We ran transition-state theory on r²SCAN+rVV10 on the reaction O-H* + Hf(OtBu)4 → O-Hf(OtBu)3* + tBuOH (Hf(OtBu)4 = tetrakis(tert-butoxo)hafnium) at a full inhibitor layer of trimethoxy(propyl)silane (bound by Si(nPr)(OMe)3 + H* → SiC5H13O2* + CH4O; 2.8 per nm²), less one molecule per cell, on amorphous SiO2 with 4.1 OH per nm² (1.45 nm² cell, gas at 10 Pa) (remark: not checked against measurements; crowded by its periodic images; one patch of a glass that a learned potential made; the slab has a lower form; with estimated vibrations) and found that its Arrhenius activation energy of the reaction from the adsorbed state (250 °C) is 1.46 eV, its log10 of the prefactor of the reaction from the adsorbed state in s⁻¹ (250 °C) is 8.1 and its log10 of the rate constant of the reaction from the adsorbed state in s⁻¹ (250 °C) is -6.0.